α-BaHf(PO4)2 by r²SCAN => mh* along b 1.9 m_e, hole effective mass at 28 degrees from the crystallographic c direction 2.8 m_e
Mg30CrSnO32 in P4/mmm, no. 123 by r²SCAN+U => hole effective mass mh* in the (001) plane 29 m_e
K2CeCoO4 in I-4, no. 82 by r²SCAN+U => hole effective mass mh* in the (001) plane 3.9 m_e, hole eff. mass (c direction) 6.7 m_e
Rb2K4Zn2O5 in C2/m by r²SCAN => m*h (∥ [10−1]) 2.8 m_e, mh* along b 44 m_e